Gd-doped wurtzite GaN with Gd on 33.3% of cation sites, (0001) film, in-plane biaxial strain +2%, a single quasi-random Ga$_{32}$Gd$_{16}$N$_{48}$ configuration by PBEsol (remark: the same calculation in r2SCAN+rVV10 missed its lab check) → ε$_{∞}$,⊥ 6.95, electronic contribution-only relative permittivity ε$_{∞}$,33, 3 ∥ c 6.98